Simulation summary

crystal  space group  method  computed energy band gap [eV]
Na2MnScTe4  P2/m  r²SCAN+rVV10  0.0
Cd₂AsCl  Pmma  HSE06  1.7
Tl₂SnCl₂F₂  I4/mmm  HSE06  2.3
CuAlGe  F-43m  HSE06  0.0
LaCeH2Se2  P-6m2  HSE06  2.6
C₄H₁₈CaCl₂O₈  C2/c  HSE06  6.9
C4H12Cu2F4N2O4  C2/c  HSE06  4.2
CaAg₂TiS₄  I-42m  r²SCAN  1.6
Ag₃Zn₄  Immm  r²SCAN  0.0
Li2(SH)(SeH)  Pm  HSE06  4.2
C₆H₁₆Cl₄MnN₂  P2₁/m  HSE06  6.0
C₂H₂KN₅O₂  P2₁/c  HSE06  5.4
Ba2HgZnO2Se2  P3m1  r²SCAN  1.4
TiV₂S₄  C2/m  HSE06  0.5
K₂Hg₃IrO₆  C2/m  HSE06  0.6
CuMnFeTe3  P21/m  HSE06  0.0
Cs₃Ca₂Br₃Cl₄  Immm  r²SCAN+rVV10  5.3
C6H4BF3O2  P-1  HSE06  4.6
Ba₂CdZnSb₂F₂  P-4m2  HSE06  0.5